First-principles data

a-GeSiAsS (atomic ratio Ge:Si:As:S = 18:15:27:40) | a learned potential | mass density 3.037 g/cc | number density 36.33 atoms/nm³ | average coordination number 2.918
a-PTeSe (atomic ratio P:Te:Se = 5:25:70) | DFT-r2SCAN (remark: a learned potential made the glass) | static dielectric constant ε<sub>0</sub> 15.9
a-GaGeTeSe (atomic ratio Ga:Ge:Te:Se = 15:25:33:27) | r2SCAN with HSE06's shift (remark: a learned potential made the glass) | n(1550 nm) 3.650
a-Ga–W–O (36.9 at.% Ga, 1.9 at.% W and 61.2 at.% O) | DFT-r2SCAN (remark: a learned potential made the glass) | static dielectric constant ε<sub>0</sub> 11.2